Formula; Space group; System; Theory; Result
HCoSe₂; Cmcm; at 2.5 GPa; r²SCAN; "maximum first-shell bond length around hydrogen 1.734 Å; ΔV/V -2.731 %"
ZrSi₂N₄; R3m; +1.2% biaxial strain in the (0001) plane; r²SCAN; "orientationally averaged electronic relative permittivity εr,∞ 7.022; mean long-wavelength refractive index 2.650; double refraction (ne − no) 0.209"